According to r²SCAN+rVV10, HCl-adsorbed hydroxylated hexagonal La2O3(0001) (6.7 HCl nm⁻², rearranged OH termination) (1.20 nm² supercell) (remark: a rebuilt layer, which a real surface needn't reach; from a provisional projection) has an average O-La back-bond ICOHP before surface modification (bonds that stay intact, surface O that receives 1 added H) of -3.15 eV.

At the r2SCAN level, vacancy-mediated Ga diffusion in vanadium(III) nitride in P-6m2 (on the V sublattice, in a pair with one V vacancy) (remark: a structure wasn't relaxed in its final electronic state) shows a QTAIM charge of Ga in the ground-state configuration of 1.54 e, a m_Ga, lowest-energy state of 0.02 μB, a defect-induced volume change upon relaxation, lowest-energy state of 0.6 Å^3, a shortest Ga-N distance in the lowest-energy state of 2.06 Å and a shortest Ga-V distance in the lowest-energy state of 2.61 Å.